Calculated properties

Q: What does LC-ωPBE give for CsRbCuAuCl6 (I-4m2)?
A: The median optical transition energy E_med is 8.139 eV.

Q: What does HISS give for a Hg2 O1 Rb4(110) slab (C2/m, no. 12) (8.2 Å slab)?
A: The average DOS within approximately ±0.2 eV of the Fermi level is 0.433 states/eV per atom.

Q: What does DFT (r2SCAN) give for the (110) surface of TiMnCoGe (F-43m) (6.1 Å film) (remark: doubtful)?
A: The work function is 4.40 eV.

Q: What does DFT (r2SCAN) give for a neutral Zr monovacancy (VZr) in Ag1 Ni4 Zr1 (F-43m, no. 216) (24-atom simulation cell, with respect to the elemental phases)?
A: The E_form is 5.07 eV.

Task: estimate the HISS result for a silver thioarsenate(100) slab (Pmn21, no. 31) (3.9 Å slab).
Answer: computed E_g (direct) 3.229 eV

Task: estimate the DFT (r2SCAN) result for an Ag2 Au3 Pt2(100) slab (C2/m, no. 12) (9.5 Å slab).
Answer: ⟨d_NN⟩ 2.740 Å, slab thickness between the outermost nuclei 8.335 Å and minimum distance between any two atoms 2.718 Å

Q: What does hybrid DFT (HSE06) give for O substituting for N in Zr8C5N3 (R-3m) (1 in 6) (remark: doubtful: it includes the strain energy of another functional's geometry)?
A: The substitution energy E_sub is -1.79 eV.

Q: What does DFT-LDA give for a Te-for-S substitution (TeS) (site 4 of 5) in Hg2 S5 Se3 Zn6 (P3m1, no. 156) (1/15 substitution) (remark: doubtful: it includes the strain energy of another functional's geometry)?
A: The substitution energy E_sub is 1.35 eV.

Q: What does r2SCAN+D3(BJ)+SOC give for a neutral In-on-Ga antisite in YIrInGa4 (P4/mmm) (28-atom cell)?
A: The average DOS within approximately ±0.4 eV of the Fermi level is 0.279 states/eV per atom.

Q: What does vdW-DF2 give for Cu4 Nb1 Rh1 (F-43m, no. 216)?
A: The average DOS within approximately ±0.4 eV of the Fermi level is 0.389 states/eV per atom.

Task: estimate the optPBE-vdW result for a neutral Cl monovacancy (VCl) (next to 1 Cu and 1 Pd) in Cl6 Cs2 Cu1 Pd1 (I4/mmm, no. 139) (30-atom simulation cell, with respect to the elemental phases) (remark: doubtful: it includes the strain energy of another functional's geometry).
Answer: E_form 1.56 eV

Q: What does PBEsol+SOC give for a neutral Hf monovacancy (VHf) (site 1 of 2) in As4 Hf3 Ni4 (Fmm2, no. 42) (supercell of 33 atoms) (remark: doubtful)?
A: The total spin magnetic moment of the cell is 0.210 μ_B and the maximum spin magnetic moment on a single atom is 0.025 μ_B.